Calculated properties

Within LDA against the same mixture relaxed again, rhombohedral BiMg16Si7O31F in #160 (compare: mixture) is found to have a ΔE_LDA vs. competing-phase mixture of 55 meV per atom.